Simulation summary

TiMoCu (P4/nmm), -1.5% biaxial strain in the (100) plane
functional: DFT-r2SCAN
bulk resistivity at room temperature: 12.1 μΩ cm

LaZnCu4 (F-43m, cubic)
functional: DFT-PBEsol
bulk resistivity at room temperature: 32.0 μΩ cm

Ti4AlGeN2 (P-6m2)
functional: DFT-PBEsol
bulk resistivity at room temperature: 19.6 μΩ cm

PtCdAgZn (P4mm), on the lattice of PtAuAgZn
functional: DFT-PBEsol
bulk resistivity at room temperature: 5.9 μΩ cm